Mg3Al14O24 (Cm), nitrogen atom occupying an oxygen lattice site (NO), site 2a at 0.92 0 0.3 / DFT-HSE06 / (0/-) CTL above the VBM: 1.54 eV / (0/-) CTL below the CBM: 4.89 eV
skutterudite iridium triphosphide, germanium atom occupying a phosphorus lattice site (GeP), in the growth that favours it most / r2SCAN with HSE06 band edges / defect formation enthalpy with the Fermi energy at midgap: -0.21 eV
pilsenite (Bi4Te3) (R-3m) / r2SCAN+rVV10 / dNN(Bi–Bi): 3.05 Å / nearest-neighbour Bi–Te distance: 3.08 Å
BaPd(PO4)2 (C2/m), chromium atom occupying a palladium lattice site (CrPd), in equilibrium with the phases into which the crystal would decompose / r2SCAN with HSE06 band edges (remark: further charges may be stable) / formation energy (charge +2, Fermi level at VBM): -0.90 eV / formation energy (charge +1, Fermi level at VBM): -0.95 eV / formation energy (charge 0, Fermi level at VBM): -0.05 eV / formation energy (charge -1, Fermi level at VBM): 1.86 eV